First-principles data

| Compound | Case | Functional | Remark | Core-level Ga 2p binding-energy shift (relative to its element's mean in the defect-free film) [eV] |
|---|---|---|---|---|
| am-InGaZnO4 | Ga atom (with a share of the trapped electrons; neighbours O at 1.88, 1.99, 2.09 and 2.11 Å; nearest metal Zn at 2.41 Å; 4.67 Å from the defect) at interstitial H (charge -1; as a hydroxyl; nearest metals Zn at 2.5 Å, Zn at 2.6 Å, In at 2.6 Å, In at 2.8 Å and Ga at 2.9 Å) | LAK ΔSCF on r²SCAN geometries | not checked against measurements; a learned potential made the glass; metals trap two of the electrons, and in HSE06 such forms are almost never as stable as charge +1; includes a lasting rearrangement of the glass; without the cell's charged background, about 0.2 eV higher per unit of positive charge | -0.61 |